DFT results

hydroxylated α-cristobalite SiO2(101) with 4.9 single silanols per nm², etch step (*NH)2(*O)SiF + HF(g) → (*NH)(*O)SiF2···*NH2 (HF adding across the Si-N back bond; NH in place of two of the site's O neighbours), 1.63 nm² cell
functional: ωB97M-V//r2SCAN+rVV10
remark: r2SCAN+rVV10 missed its lab check on barriers; a lower path may exist
activation energy from the adsorbed state: 0.92 eV
ETS relative to the separated reactants: 0.47 eV
Eb,rev: 0.78 eV

gadolinium-doped tetragonal ZrO2 (space group P42/nmc) with Gd on 12.5% of its cation sites and compensating vacancies on 3.12% of its O sites, clamped to the polar phase's (111) plane at -2% biaxial strain, in its own lowest orientation, one quasi-random Zr28Gd4O62 cell
functional: r2SCAN+rVV10
remark: the tetragonal cell is distorted, and is tetragonal only on average
mean Gd charge state from Bader partitioning, positive for electron loss: 2.22 e
mean Zr charge state from Bader partitioning, positive for electron loss: 2.69 e
mean O charge state from Bader partitioning, positive for electron loss: -1.36 e

amorphous TiO2 with 4.1×10¹⁴ OH/cm², reaction [C4H10O3P]H* + Hf(NMe2)4 → [C4H10O3P]Hf(NMe2)3* + HNMe2 (Hf(NMe2)4 = tetrakis(dimethylamido)hafnium) at a full inhibitor layer of butylphosphonic acid (bound by BuPO3H2 + OH* → PC4H10O3* + H2O; 3.4 per nm²), less one molecule per cell,, 1.46 nm² cell, gas at 10 Pa
functional: transition-state theory on rev-vdW-DF2//r2SCAN+rVV10
remark: not checked against measurements; an upper limit; one patch of a glass that a learned potential made; the reference layer relaxed to a lower form; with estimated vibrations
lg(r_net / s⁻¹) per site, competing pathways excluded, T = 150 °C: 4.1
lg(r_net / s⁻¹) per site, competing pathways excluded, T = 250 °C: 4.1
lg(r_net / s⁻¹) per site, competing pathways excluded, T = 350 °C: 4.0

rhombohedral InGaZnO4 (R3m) with Sb substituting for 11.1% of the Zn (1.4×10²¹ dopants per cm³), crystal with Ga and Zn in separate layers, periodic array of neutral dopants, at the undoped r2SCAN lattice, no spin-orbit coupling
functional: LAK on r2SCAN geometries
remark: not checked against measurements; one dopant per cell can't show mixed charge states
number of free electrons per dopant atom: 1

m-hafnium oxide, nitrogen atom occupying an oxygen lattice site complexed with an oxygen-site vacancy, charge +3, at a 3-fold site of O, C1 symmetry, atom: the defect's N, with 1 O and 3 Hf as neighbours
functional: RPBE at r2SCAN's lattice
largest wavenumber from the one-atom partial Hessian (rest of the lattice frozen): 656 cm-1

aqueous cleavage of the Sn-O bond of Sn(CH3)(OH)2-OSn(OH)2CH3 (a cluster model of a tin-oxo resist) by F⁻, 3 further explicit waters, etchant at 1 mol/L, a path on which the metal first binds the new group
functional: PBE0-D3(BJ)/SMD//B3LYP-D4
remark: this method missed its lab check; includes the metal's uptake of water; the metal may hold too few waters; forms with a further bridge, which can be much lower, were left out
Gibbs free energy of the reactant complex relative to the separated reactants at 25 °C: 12.1 kJ/mol
ΔG of the intermediate vs. separated reactants (bond intact, new ligand other than H2O on the metal, 25 °C): -20.7 kJ/mol
ΔG of TS2 vs. separated reactants (Sn–O cleavage, 25 °C): 11.0 kJ/mol
relative Gibbs energy of the post-reaction complex (25 °C, separated reactants as zero): 1.0 kJ/mol

TiN(100) (clean surface), intact adsorbed NH3, coverage 0.86 per nm²
functional: r2SCAN on r2SCAN+rVV10 geometries
work function (WF) of the surface with the adsorbed species: 2.16 eV

Si(001)-(2×1):H surface, apart from the reacting sites, reaction GeH2* → Ge* + H2(g) (elimination from an adsorbed fragment; the group's H leaves with one of its own H atoms) bridging the two atoms of one dimer (Si and Si), 2.36 nm² cell
functional: rev-vdW-DF2//r2SCAN+rVV10
remark: not checked against measurements
E_rxn to fully separated products: 0.66 eV

NiSi (Pnma), Ti on Si's site
functional: RPBE
remark: not checked against measurements
ΔEf relative to the most stable Ti site (Ni-rich limit set by E_f = 0 for a native defect): 0.00 eV
ΔEf relative to the most stable Ti site (Si-rich limit set by E_f = 0 for a native defect): 1.99 eV
formation energy relative to the most stable Ti site, at the midpoint of the chemical potential range: 0.12 eV

InP (indium phosphide) (F-43m, No. 216), in shear on (110) along [1-10], other stresses relaxed
functional: r2SCAN
lowest Christoffel eigenvalue ρv² over all propagation directions at 42% shear strain: 1.2 GPa

ZrSiO4 (zirconium silicate) (I4_1/amd, No. 141), silicon-site vacancy, charge -3, spin 1/2, about Cs symmetry, nucleus: Zr with 8 O at 1.91 to 2.37 Å, 4.52 Å from the atom with the most spin
functional: PBEsol on HSE06 geometries
remark: this charge is never the stable one; the sign means little, as η is near 1
e²qQ/h (⁹¹Zr): -43.5 MHz

gas-phase ligand exchange between WCl5 and SiH2I2 to form WCl4I and SiH2ClI
functional: transition-state theory with Eckart tunneling on r2SCAN-D4//ωB97X-D3(BJ)
remark: not checked against measurements; strong spin-orbit coupling is left out
log₁₀[k∞(100 °C)/(cm³ molec⁻¹ s⁻¹)]: -23.1
log₁₀[k∞(200 °C)/(cm³ molec⁻¹ s⁻¹)]: -21.5
log₁₀[k∞(300 °C)/(cm³ molec⁻¹ s⁻¹)]: -20.4
log₁₀[k∞(400 °C)/(cm³ molec⁻¹ s⁻¹)]: -19.6

clean (0001) surface of cobalt, reaction CoCp2 → C10H9Co* + H* (by C-H scission; CoCp2 = bis(cyclopentadienyl)cobalt), 0.84 nm² cell
functional: optB88-vdW//r2SCAN+rVV10
remark: r2SCAN+rVV10 missed its lab check on barriers; crowded by its periodic images; the adsorbed molecule has a nearly broken bond
activation barrier from the adsorbed state: 0.37 eV

amorphous InGaZnO4, In atom (bonded to 6 O; 3.63 Å from the defect) at interstitial H (charge +1; as a hydroxyl; nearest metals Zn at 2.3 Å, In at 2.5 Å, In at 2.6 Å, Ga at 2.8 Å and Zn at 3.0 Å)
functional: LAK on r2SCAN geometries
remark: such values missed their lab check, which had only other elements; a learned potential made the glass
quadrupole coupling constant C_Q of ¹¹⁵In: 112 MHz

fcc Cu(111) with a single S adatom per supercell, 89 Å² surface cell
functional: r2SCAN + Boltzmann transport
remark: this method missed its lab check
non-specularity 1 − p of electron scattering (0 if specular): 0.442
thickness-normalized surface resistivity contribution, Δρ·t per surface, thick film: 5.15 μΩ cm nm
non-specular (diffuse) scattering cross section per defect: 21.5 Å²
resistivity-thickness product increment from surface defects, per unit areal density (1 nm⁻²), referenced to the clean surface: 2.51 μΩ cm nm

zinc-blende GeSi (F-43m), interstitial W
functional: HSE06
remark: a lower state may be missing; this method missed its lab check on levels
emission FWHM at 300 K for electron capture in charge state +1: 0.18 eV